Calculated properties

With DFT-r2SCAN, we obtain for RbBaNbO4 (space group No. 129) a ρ of 5.50 g/cm3, a decomposition energy (negative if stable) of 25 meV per atom and an E_coh of 5.78 eV per atom. With r²SCAN+U, we obtain for ZnNiFeGaO5 (space group No. 156) a ρ of 5.74 g/cm3 and a decomposition energy (negative if stable) of 155 meV per atom. Calculations on BaPd3Si5 (space group No. 5) with DFT-r2SCAN yield a ρ of 5.72 g/cm3, a decomposition energy (negative if stable) of 47 meV per atom, an E_coh of 4.68 eV per atom and an electronic density of states at the Fermi level N(EF) of 0.26 per eV per atom. With r²SCAN+rVV10, we obtain for HfSiF8 (space group Pca21) a ρ of 4.73 g/cm3, a decomposition energy (negative if stable) of 27 meV per atom and an E_coh of 5.59 eV per atom. With DFT-r2SCAN, we obtain for MgVBe2 (space group No. 156) a ρ of 2.96 g/cm3, a decomposition energy (negative if stable) of 196 meV per atom, an E_coh of 3.48 eV per atom and an electronic density of states at the Fermi level N(EF) of 0.44 per eV per atom. With DFT-r2SCAN, we obtain for TiC6 (space group No. 191) a ρ of 3.31 g/cm3, a decomposition energy (negative if stable) of 389 meV per atom, an E_coh of 7.09 eV per atom and an electronic density of states at the Fermi level N(EF) of 0.15 per eV per atom. With DFT-r2SCAN, we obtain for Ti2NiGe2 (space group No. 115) a ρ of 6.42 g/cm3, a decomposition energy (negative if stable) of 77 meV per atom, an E_coh of 4.99 eV per atom and an electronic density of states at the Fermi level N(EF) of 0.30 per eV per atom. Calculations on Bi2SbSe5 (space group No. 12) with r²SCAN+rVV10 yield a ρ of 6.86 g/cm3, a decomposition energy (negative if stable) of 36 meV per atom and an E_coh of 3.00 eV per atom. With r²SCAN+rVV10, we obtain for GeB2Se5 (space group Pbcn) a ρ of 3.96 g/cm3, a decomposition energy (negative if stable) of 44 meV per atom and an E_coh of 3.96 eV per atom. Calculations on ZnPd2SiO5 (space group P2221) with DFT-r2SCAN yield a ρ of 5.74 g/cm3 and a decomposition energy (negative if stable) of 49 meV per atom. With r²SCAN+rVV10, we obtain for HfSnWSe6 (space group No. 1) a ρ of 7.09 g/cm3 and an electronic density of states at the Fermi level N(EF) of 0.11 per eV per atom. Calculations on WOs3 (space group No. 194) with DFT-r2SCAN yield a ρ of 21.68 g/cm3, a decomposition energy (negative if stable) of -4 meV per atom, an E_coh of 8.13 eV per atom and an electronic density of states at the Fermi level N(EF) of 0.79 per eV per atom.